BaPb2S3 [Immm] by G0W0@r²SCAN (with r²SCAN's spin-orbit coupling added) => computed minimum direct band gap (G0W0+SOC) 1.81 eV, computed G0W0+SOC direct–fundamental gap difference 0.03 eV
KBiO2 [#15] by G0W0@r²SCAN (with r²SCAN's spin-orbit coupling added) => computed minimum direct band gap (G0W0+SOC) 3.19 eV, computed G0W0+SOC direct–fundamental gap difference 0.00 eV
NaBaSb [#189] by G0W0@r²SCAN (with r²SCAN's spin-orbit coupling added) => computed minimum direct band gap (G0W0+SOC) 1.61 eV, computed G0W0+SOC direct–fundamental gap difference 0.00 eV
kotoite-type Mg3(BO3)2 by G0W0@r²SCAN => computed minimum direct band gap (G0W0+SOC) 9.29 eV, computed G0W0+SOC direct–fundamental gap difference 0.36 eV
CsInH4 [#121] by G0W0@r²SCAN (with r²SCAN's spin-orbit coupling added) => computed minimum direct band gap (G0W0+SOC) 7.56 eV, computed G0W0+SOC direct–fundamental gap difference 0.14 eV
BaAlH5 [#33] by G0W0@r²SCAN (with r²SCAN's spin-orbit coupling added) => computed minimum direct band gap (G0W0+SOC) 4.86 eV, computed G0W0+SOC direct–fundamental gap difference 0.18 eV
Hg2GeF6 [R3m] by G0W0@r²SCAN (with r²SCAN's spin-orbit coupling added) => computed minimum direct band gap (G0W0+SOC) 4.51 eV, computed G0W0+SOC direct–fundamental gap difference 0.39 eV
ScWO3F3 [#146] by G0W0@r²SCAN (with r²SCAN's spin-orbit coupling added) => computed minimum direct band gap (G0W0+SOC) 6.51 eV, computed G0W0+SOC direct–fundamental gap difference 0.03 eV
Cd5Te4Cl2 [P-4m2] by G0W0@r²SCAN (with r²SCAN's spin-orbit coupling added) => computed minimum direct band gap (G0W0+SOC) 1.69 eV, computed G0W0+SOC direct–fundamental gap difference 0.01 eV
AuScO2 [#166] by G0W0@r²SCAN (with r²SCAN's spin-orbit coupling added) => computed minimum direct band gap (G0W0+SOC) 3.17 eV, computed G0W0+SOC direct–fundamental gap difference 0.00 eV
CsBiMo2O8 [#49] by G0W0@r²SCAN (with r²SCAN's spin-orbit coupling added) => computed minimum direct band gap (G0W0+SOC) 4.10 eV, computed G0W0+SOC direct–fundamental gap difference 0.04 eV
ZrSnS3 [#62] by G0W0@r²SCAN (with r²SCAN's spin-orbit coupling added) => computed minimum direct band gap (G0W0+SOC) 1.80 eV, computed G0W0+SOC direct–fundamental gap difference 0.00 eV
RbBi2F7 [#35] by G0W0@r²SCAN (with r²SCAN's spin-orbit coupling added) => computed minimum direct band gap (G0W0+SOC) 6.45 eV, computed G0W0+SOC direct–fundamental gap difference 0.12 eV
LiAs [#14] by G0W0@r²SCAN (with r²SCAN's spin-orbit coupling added) => computed minimum direct band gap (G0W0+SOC) 1.43 eV, computed G0W0+SOC direct–fundamental gap difference 0.24 eV
LuZn2SbO6 [#146] by G0W0@r²SCAN (with r²SCAN's spin-orbit coupling added) => computed minimum direct band gap (G0W0+SOC) 4.67 eV, computed G0W0+SOC direct–fundamental gap difference 0.08 eV
Ca(OH)I [#186] by G0W0@r²SCAN (with r²SCAN's spin-orbit coupling added) => computed minimum direct band gap (G0W0+SOC) 5.24 eV, computed G0W0+SOC direct–fundamental gap difference 0.00 eV
Y2(CO3)2(SO4) [#18] by G0W0@r²SCAN (with r²SCAN's spin-orbit coupling added) => computed minimum direct band gap (G0W0+SOC) 8.93 eV, computed G0W0+SOC direct–fundamental gap difference 0.00 eV
cubic K2Sn2O3 by G0W0@r²SCAN (with r²SCAN's spin-orbit coupling added) => computed minimum direct band gap (G0W0+SOC) 2.39 eV, computed G0W0+SOC direct–fundamental gap difference 0.03 eV
phosgenite-type Pb2(CO3)Br2 by G0W0@r²SCAN (with r²SCAN's spin-orbit coupling added) => computed minimum direct band gap (G0W0+SOC) 3.95 eV, computed G0W0+SOC direct–fundamental gap difference 0.00 eV
Na5MgSnSb [#160] by G0W0@r²SCAN (with r²SCAN's spin-orbit coupling added) => computed minimum direct band gap (G0W0+SOC) 0.65 eV, computed G0W0+SOC direct–fundamental gap difference 0.14 eV
BaPb4S5 [#87] by G0W0@r²SCAN (with r²SCAN's spin-orbit coupling added) => computed minimum direct band gap (G0W0+SOC) 1.54 eV, computed G0W0+SOC direct–fundamental gap difference 0.03 eV
BaAl2TeBr6 [#1] by G0W0@r²SCAN (with r²SCAN's spin-orbit coupling added) => computed minimum direct band gap (G0W0+SOC) 5.64 eV, computed G0W0+SOC direct–fundamental gap difference 0.02 eV
Bi2Ti3As2O12 [#146] by G0W0@r²SCAN (with r²SCAN's spin-orbit coupling added) => computed minimum direct band gap (G0W0+SOC) 3.93 eV, computed G0W0+SOC direct–fundamental gap difference 0.14 eV
CsLiTeO3 [R3m] by G0W0@r²SCAN (with r²SCAN's spin-orbit coupling added) => computed minimum direct band gap (G0W0+SOC) 6.12 eV, computed G0W0+SOC direct–fundamental gap difference 0.00 eV
RbTl3(TeO3)2 [#4] by G0W0@r²SCAN (with r²SCAN's spin-orbit coupling added) => computed minimum direct band gap (G0W0+SOC) 3.78 eV, computed G0W0+SOC direct–fundamental gap difference 0.26 eV
TlSeH [#87] by G0W0@r²SCAN (with r²SCAN's spin-orbit coupling added) => computed minimum direct band gap (G0W0+SOC) 1.39 eV, computed G0W0+SOC direct–fundamental gap difference 0.02 eV
KCaIrH6 [#216] by G0W0@r²SCAN (with r²SCAN's spin-orbit coupling added) => computed minimum direct band gap (G0W0+SOC) 5.14 eV, computed G0W0+SOC direct–fundamental gap difference 0.06 eV
Cs2LiLaI6 [I4/m] by G0W0@r²SCAN (with r²SCAN's spin-orbit coupling added) => computed minimum direct band gap (G0W0+SOC) 5.25 eV, computed G0W0+SOC direct–fundamental gap difference 0.00 eV
CsIO3 [#31] by G0W0@r²SCAN (with r²SCAN's spin-orbit coupling added) => computed minimum direct band gap (G0W0+SOC) 5.09 eV, computed G0W0+SOC direct–fundamental gap difference 0.00 eV
scheelite-type TlReO4 by G0W0@r²SCAN (with r²SCAN's spin-orbit coupling added) => computed minimum direct band gap (G0W0+SOC) 5.40 eV, computed G0W0+SOC direct–fundamental gap difference 0.05 eV
Na2HgSnS4 [I-4] by G0W0@r²SCAN (with r²SCAN's spin-orbit coupling added) => computed minimum direct band gap (G0W0+SOC) 3.03 eV, computed G0W0+SOC direct–fundamental gap difference 0.00 eV
Sn6SiO8 [#216] by G0W0@r²SCAN (with r²SCAN's spin-orbit coupling added) => computed minimum direct band gap (G0W0+SOC) 3.18 eV, computed G0W0+SOC direct–fundamental gap difference 0.30 eV